compound & space group & functional & screening wave vector [Å⁻¹] \\
\hline
TaSbO₄ & P1̄, #2 & a fit to the RPA's screening (on r²SCAN's bands) & 1.34 \\
MgZn₂Te₃ & Cc, #9 & a fit to the RPA's screening (on r²SCAN's bands) & 1.14 \\
In₂AlN₃ & Cmc2₁, #36 & a fit to the RPA's screening (on r²SCAN's bands) & 1.34 \\
ZnIn₄P₄S & R3m, #160 & a fit to the RPA's screening (on r²SCAN's bands) & 1.19 \\
hafnium disulfide (HfS₂) & P3̄m1, #164 & a fit to the RPA's screening (on r²SCAN's bands) & 1.27 \\
Ag₂MgGeTe₄ & I4̄2m, #121 & a fit to the RPA's screening (on r²SCAN's bands) & 1.13 \\
potassium dititanate (K₂Ti₂O₅) & C2/m, #12 & a fit to the RPA's screening (on r²SCAN's bands) & 1.35 \\
Ca₃Al₃N₅ & P1̄, #2 & a fit to the RPA's screening (on r²SCAN's bands) & 1.35 \\